DFT results

At the r2SCAN level, Mg₃₀CuYO₃₂ [P4/mmm] shows a closest Mg–O contact distance of 2.01 Å, a closest Y–O contact distance of 2.19 Å and a closest Cu–O contact distance of 2.23 Å.
At the r2SCAN level, SnInCa₂ [P2₁/m] shows a closest In–Sn contact distance of 2.92 Å, a closest Ca–In contact distance of 3.26 Å and a closest Ca–Sn contact distance of 3.31 Å.
According to r²SCAN+rVV10, Tb₂CeCs₂Se₆ [C2/m] has a closest Ce–Se contact distance of 2.86 Å, a closest Tb–Se contact distance of 2.88 Å and a closest Cs–Se contact distance of 3.60 Å.
According to r2SCAN, Al₃Pd₁₂Hf [P4/mmm] has a closest Pd–Al contact distance of 2.70 Å, a shortest Pd–Pd bond length of 2.73 Å and a closest Hf–Pd contact distance of 2.77 Å.
According to r2SCAN, AuPt₃Ba₆ [P2₁/m] has a closest Ba–Pt contact distance of 3.09 Å and a closest Ba–Au contact distance of 3.41 Å.
At the r²SCAN+U level, double perovskite IrCuSr₂O₆ shows a closest Ir–O contact distance of 1.93 Å, a closest Cu–O contact distance of 1.96 Å and a closest Sr–O contact distance of 2.60 Å.
At the r2SCAN level, W₃Zr₂Si₄ [Pnma] shows a shortest Si–Si bond length of 2.47 Å, a closest W–Si contact distance of 2.49 Å and a closest Zr–Si contact distance of 2.73 Å.
According to r2SCAN, Cu₂Si [C2/c] has a shortest Cu–Cu bond length of 2.48 Å and a closest Cu–Si contact distance of 2.48 Å.